DFT results

Compound, Space group, Case, Method, Remark, Result
AlGa, R-3m, -0.5% biaxial strain in the (0001) plane, OFR2, -, electronic density of states near the Fermi level (within about 0.2 eV) 0.389 states/eV per atom; Fermi-surface average of v_F 14.17 10⁵ m/s
GaCdHf4N2, P-6m2, -, WC, -, electronic density of states near the Fermi level (within about 0.2 eV) 0.323 states/eV per atom
Co3PtNi4, P4/mmm, -, DFT-PBEsol, -, electronic density of states near the Fermi level (within about 0.2 eV) 1.242 states/eV per atom; spin polarisation in the vicinity of the Fermi level -68.98 %; largest atomic spin magnetic moment 1.714 Bohr magnetons
KNaLiNiO2, I-4m2, -, DFT-PBEsol, -, electronic density of states near the Fermi level (within about 0.2 eV) 0.754 states/eV per atom; spin polarisation in the vicinity of the Fermi level -100 %; largest atomic spin magnetic moment 0.730 Bohr magnetons
Li3In, I4/mmm, -, DFT-HSE06, -, electronic density of states near the Fermi level (within about 0.2 eV) 0.348 states/eV per atom; Fermi-surface average of v_F 9.750 10⁵ m/s; G_H 14.86 GPa; E_VRH 37.30 GPa; Voigt-Reuss-Hill Poisson ratio ν_VRH 0.255; polycrystalline longitudinal sound velocity 3.833 km/s
LiCa2RuO6, I4/m, -, PBEsol+SOC, -, electronic density of states near the Fermi level (within about 0.2 eV) 0.449 states/eV per atom; largest atomic spin magnetic moment 0.445 Bohr magnetons; max. abs. orbital moment on a single atom 0.076 Bohr magnetons
Sn2Sc6As, P-62m, -, DFT-PBEsol, -, electronic density of states near the Fermi level (within about 0.2 eV) 1.442 states/eV per atom; G_H 43.15 GPa; E_VRH 110.1 GPa; C11 147.1 GPa; C12 45.77 GPa; C13 65.90 GPa
GaFe5, P4/mmm, constrained to the Fe5Si lattice, DFT (LDA), -, electronic density of states near the Fermi level (within about 0.2 eV) 0.946 states/eV per atom; spin polarisation in the vicinity of the Fermi level -10.62 %; largest atomic spin magnetic moment 2.377 Bohr magnetons
Sc2AlSe, R3m, -, DFT-r2SCAN, -, electronic density of states near the Fermi level (within about 0.2 eV) 0.602 states/eV per atom; Fermi-surface average of v_F 3.184 10⁵ m/s
Hf3Ge2, P4/mbm, (001) in-plane biaxial strain of -2.4%, SG4, -, electronic density of states near the Fermi level (within about 0.2 eV) 0.667 states/eV per atom; energy relative to the unstrained structure 17.60 meV atom⁻¹; mean in-plane normal stress in the tension-positive convention -6.684 GPa
TiRuPtAl, I-4m2, -, r2SCAN+rVV10, -, electronic density of states near the Fermi level (within about 0.2 eV) 0.250 states/eV per atom; Fermi-surface average of v_F 6.620 10⁵ m/s
In3Ta2, P4/m, -, HISS, -, electronic density of states near the Fermi level (within about 0.2 eV) 0.447 states/eV per atom
Sn5CuCo4, P4/mmm, -, DFT-PBEsol, -, electronic density of states near the Fermi level (within about 0.2 eV) 0.778 states/eV per atom; spin polarisation in the vicinity of the Fermi level -48.83 %; largest atomic spin magnetic moment 0.675 Bohr magnetons
Co4FeMn3, P4/mmm, -, PBEsol+SOC, -, electronic density of states near the Fermi level (within about 0.2 eV) 0.770 states/eV per atom; largest atomic spin magnetic moment 2.824 Bohr magnetons; max. abs. orbital moment on a single atom 0.059 Bohr magnetons
PtBaGe2, R-3m, constrained to the BaNiGe2 lattice, DFT-r2SCAN, -, electronic density of states near the Fermi level (within about 0.2 eV) 0.371 states/eV per atom; Fermi-surface average of v_F 6.898 10⁵ m/s
ZnCu2Pt6, Fmmm, -, DFT-r2SCAN, -, electronic density of states near the Fermi level (within about 0.2 eV) 0.834 states/eV per atom; G_H 72.18 GPa; E_VRH 196.0 GPa; Voigt-Reuss-Hill Poisson ratio ν_VRH 0.358; polycrystalline longitudinal sound velocity 4.291 km/s; aggregate shear-wave velocity V_S 2.020 km/s
TiMnFePt, Pmmm, "+2.4% uniaxial strain along [001], other dimensions held", AM05, -, electronic density of states near the Fermi level (within about 0.2 eV) 0.697 states/eV per atom; Fermi-surface average of v_F 2.689 10⁵ m/s; spin polarisation in the vicinity of the Fermi level -35.53 %; largest atomic spin magnetic moment 3.055 Bohr magnetons
CoCr3, Pm-3n, -, DFT (LDA), -, electronic density of states near the Fermi level (within about 0.2 eV) 1.690 states/eV per atom; spin polarisation in the vicinity of the Fermi level -2.60 %; largest atomic spin magnetic moment 0.249 Bohr magnetons
CuFeS2, P-4m2, -, r2SCAN+SOC, doubtful, electronic density of states near the Fermi level (within about 0.2 eV) 0.873 states/eV per atom
Zn2CaBa, R3m, -, DFT-HSE06, -, electronic density of states near the Fermi level (within about 0.2 eV) 0.737 states/eV per atom; Fermi-surface average of v_F 3.855 10⁵ m/s
Nb5O2, I4/mmm, -, HISS, -, electronic density of states near the Fermi level (within about 0.2 eV) 0.421 states/eV per atom
InB2P2Sb, P3m1, on the lattice of GaB2P2Sb, DFT-PBEsol, -, electronic density of states near the Fermi level (within about 0.2 eV) 0.178 states/eV per atom
Sn4C3O, R-3m, -, DFT-PBEsol, -, electronic density of states near the Fermi level (within about 0.2 eV) 0.228 states/eV per atom
Sc3SiS2, Immm, -, mBEEF, -, electronic density of states near the Fermi level (within about 0.2 eV) 0.289 states/eV per atom
Ga2S2Te, R-3m, -, HSE06+D3(BJ), -, electronic density of states near the Fermi level (within about 0.2 eV) 0.175 states/eV per atom
AlIn2As3, I4/mmm, -, DFT (LDA), -, electronic density of states near the Fermi level (within about 0.2 eV) 0.516 states/eV per atom
UFeGa, P-62m, -, PBEsol+SOC, -, electronic density of states near the Fermi level (within about 0.2 eV) 1.707 states/eV per atom; largest atomic spin magnetic moment 0.527 Bohr magnetons; max. abs. orbital moment on a single atom 0.466 Bohr magnetons
Pt2TiSSe5, P3m1, (0001) in-plane biaxial strain of +3%, SCAN, -, electronic density of states near the Fermi level (within about 0.2 eV) 0.211 states/eV per atom
SrAs, C2/m, -, optPBE-vdW, "doubtful: the average over energy may be far from the value at the Fermi level itself, and can even change the other way", electronic density of states near the Fermi level (within about 0.2 eV) 0.612 states/eV per atom
Ga4InAlCu2La2, Pmm2, (100) in-plane biaxial strain of +1.5%, DFT-HSE06, -, electronic density of states near the Fermi level (within about 0.2 eV) 0.229 states/eV per atom; energy relative to the unstrained structure 4.834 meV atom⁻¹; mean in-plane normal stress in the tension-positive convention 2.477 GPa
Fe3Co2Al3, R3m, at 6 GPa, DFT-r2SCAN, doubtful, electronic density of states near the Fermi level (within about 0.2 eV) 0.546 states/eV per atom; spin polarisation in the vicinity of the Fermi level -11.11 %; largest atomic spin magnetic moment 2.702 Bohr magnetons
Pt2La2SiGe3, Amm2, under uniaxial strain of +3% in the [001] direction, MS2, -, electronic density of states near the Fermi level (within about 0.2 eV) 0.369 states/eV per atom